Rb4PtPd (R-3m) by DFT (PBEsol) (remark: without LO-TO splitting) => maximum zone-center phonon frequency (no LO-TO splitting) 78 cm⁻¹